First-principles data

Compound; System; Method; Remark; Result
SiO2/4H-SiC (polar faces, model 4); mean line of the regular Si atoms inside the 4H-SiC in a stack; PBEsol ΔSCF on HSE06 geometries; one small model of the interface; Si 2p XPS peak position in binding energy (4H-SiC VBM at zero, calibrated to one measured peak) 99.79 eV
HfO2/SiO2:N/Si(001); mean line of the regular Si atoms inside the amorphous SiO2 on the channel's lower face in a stack; PBEsol ΔSCF on HSE06 geometries; "one small model of the interface; includes this model's interface dipole"; silicon 2p photoelectron binding energy Eb below the Si valence-band top, calibrated to one experimental reference line 103.05 eV
a-HfO2 and a-SiO2 between two TiN(001) electrodes (+1.7 O/nm²); "Si atom (bonded to 4 O at 1.61 to 1.63 Å; 3.5 Å into the amorphous SiO2 from the electrode's outer plane) in a stack"; r2SCAN ΔSCF; "atoms' shifts narrowly missed their lab check; one small model of the interface; the oxide's binding energies are probably too high"; XPS binding energy of Si 2p with respect to the Fermi level, calibrated to a single experimental line 102.93 eV